Mg2ZnO3 (space group I4/mmm), +2.25% biaxial strain in the (001) plane by PET-OMat-S (machine-learned potential) -> energy relative to the unstrained cell 7.228 meV/atom, mean in-plane stress, positive in tension 4.961 GPa
antifluorite Rb2Se, -2.25% (001) biaxial strain by r2SCAN -> energy relative to the unstrained cell 3.969 meV/atom, mean in-plane stress, positive in tension -0.644 GPa
3C-SiC, [001] axis strained uniaxially by +2% by PBE -> energy relative to the unstrained cell 4.224 meV/atom, uniaxial stress, positive in tension 6.594 GPa
tetragonal InBN2 (space group #115), -3% (001) biaxial strain, out-of-plane dimension fixed by r2SCAN -> energy relative to the unstrained cell 29.29 meV/atom, mean in-plane stress, positive in tension -16.38 GPa